Computed values

1. Ti_Ru substitutional defect at the Σ7 (321)[1̄11] symmetric tilt GB in RuAl (CsCl type), one solute per 1.00 nm² of GB, occupying the Ru site that is most compressed: r2SCAN (remark: not checked against measurements) segregation energy from substitutional solution in the RuAl bulk (negative when the solute is bound) -0.20 eV